Computed values

At the HSE06 level, orthorhombic Cs3H2F (Immm) shows a theoretical band gap E_g of 3.80 eV.
According to DSH, rhombohedral K2TlAsBr6 (R3) (on the lattice of K2TlAsCl6) has a theoretical band gap E_g of 2.06 eV.
According to HSE06+D3(BJ), hexagonal ZrS2 (P63mc) (on the lattice of SnS2) has a theoretical band gap E_g of 1.81 eV. Measurements on unstrained ZrS2 (phase not stated) find a band gap of 1.68 eV (single crystal, 298 K, indirect, E perpendicular to c, optical transmission).
According to DD-r2SCANH, tetragonal CsBe4P3 (P4/mmm) has a theoretical band gap E_g of 1.74 eV.